When Cl substituting for S in KAgIn2S4 (I-4) (25% Cl) is calculated with revPBE, the calculated widest gap near the Fermi level is 0.251 eV and the calculated gap between filled and empty levels is 0.000 eV.
When ordered Hf0.5Zr0.5SnS2Se2 (C2/m, No. 12) is calculated with r²SCAN+rVV10, the shear modulus (Hill average) is 19.43 GPa, the Young's modulus (Hill average) is 48.83 GPa and the Poisson's ratio (Hill average) is 0.256.